First-principles data

polar orthorhombic (Pca21) ZrO2 with Ge on 6.25% of the cation sites, with the dopants filling adjacent cation planes in turn, normal to the polar phase's b axis, stress-free, Zr30Ge2O64 cell; DFT-r2SCAN (remark: not checked against measurements); unit-cell dimension a 5.305 Å; lattice parameter b 5.063 Å; c-axis lattice constant 5.088 Å
anatase TiO2 with 1 Be for Ti and 2 Ta for Ti in 8 formula units, lowest arrangement found, stress-free, space group P1, the ideal anatase cell's axes a ≤ b; r2SCAN+rVV10 (remark: not checked against measurements); length of lattice vector a 3.780 Å; b 3.811 Å; c lattice parameter 9.641 Å; cell volume per formula unit 34.72 Å³; maximum deviation from 90° of the angles between lattice vectors 0.9 °
wurtzite ZnO with Mg on 50% of the cation sites, (0001) film at -2% biaxial strain, one quasi-random Zn24Mg24O48 cell; DFT-PBEsol (remark: not checked against measurements); unit-cell dimension a 3.190 Å; c-axis lattice constant 5.264 Å
rutile-phase TiO2 containing 1 Ba in place of Ti and 1 vacant O site per 16 formula units, most stable of the configurations tested, unstressed P1 structure, axes as in ideal rutile with a ≤ b; DFT-PBEsol (remark: not checked against measurements; the rutile cell is partly reconstructed; the rutile cell can't hold a distortion that may lower it); length of lattice vector a 4.589 Å; b 4.712 Å; c lattice parameter 2.969 Å; cell volume per formula unit 32.09 Å³; maximum deviation from 90° of the angles between lattice vectors 1.2 °